Formula	Space group	Method	Result
MnWI5	Cmme	r²SCAN+U	energy of formation -0.5 eV/atom
Mn₂FeZnN	P4/mmm	DFT-r2SCAN	theoretical band gap 0.0 eV